DFT results

formula  symmetry  system  theory  average transverse strain [%]
In4Bi  P-3m1, #164  +1.6% [1-100] uniaxial strain  r²SCAN  -0.635
ordered Ba0.25Ca0.75Ge2  R32, #155  -3% [0001] uniaxial strain  r²SCAN  0.708
ordered AlP0.75Sb0.25  R3m, #160  +1.2% [0001] uniaxial strain  r²SCAN  -0.239
Al3NAs2  I-4m2  +0.75% uniaxial strain along [110]  r²SCAN  -0.242
Pb3Sn3S4Se2  P3m1, #156  +1% [0001] uniaxial strain  r²SCAN  -0.337
wurtzite zinc oxide  -  +1% [1-100] uniaxial strain  r²SCAN  -0.371
Mg2CuGaSe4  I-42m, #121  +2.4% [110] uniaxial strain  r²SCAN  -0.734
4H-zinc sulphide  -  +0.5% [0001] uniaxial strain  HSE  -0.127
Sn3Ge4C  P3m1, #156  +1% [0001] uniaxial strain  r²SCAN  -0.164
1T-titanium diselenide  P-3m1, #164  +1.2% [11-20] uniaxial strain  r2SCAN+D3(BJ)  -0.303
InGaAl2P4  P-42m, #111  +2.4% [001] uniaxial strain  r²SCAN  -0.749
SrIrCuZn  R3m  -1.5% uniaxial strain along [1-100]  r²SCAN  0.415
Al2PBi  I-42d  +1.5% uniaxial strain along [001]  r²SCAN  -0.487
rhombohedral Bi2Se3  R-3m  -4.5% uniaxial strain along [0001]  r2SCAN+D3(BJ)  1.009
t-hafnia  -  -1% [110] uniaxial strain  r²SCAN  0.220
Ga2Te5 (digallium pentatelluride)  I4/m, #87  -1.2% [001] uniaxial strain  r²SCAN  0.333